{"compound": "CH3CHCHC(ads) → CH2CHCHC(ads) + H(ads) on Al-terminated γ-TiAl(110)", "method": "r2SCAN+rVV10//rev-vdW-DF2", "remark": "not checked against measurements; the slab's lower magnetic state isn't used", "energy change of the surface reaction, each species adsorbed on its own [eV]": -0.18}